DFT results

When pyrite-type GeN₂ is calculated with r²SCAN, the frequency of the most intense IR-active phonon is 450 cm^-1, the IR intensity of the most intense mode is 2384 km/mol, the combined IR intensity of all vibrational modes is 2457 km/mol and the highest polar LO phonon frequency is 680 cm^-1.